Simulation summary

Crystal; Space group; System; Theory; Nearest-neighbor distance averaged over all atoms [Å]; Vertical distance between the film's topmost and bottommost nuclei [Å]; Minimum distance between any two atoms [Å]
orthorhombic NiGe; Pnma; (100) surface, 7.9 Å film; LDA; 2.326; 7.120; 2.292
Cu6Zn; R-3m; (11-20) slab, 6.4 Å thin film; PBEsol; 2.456; 5.487; 2.424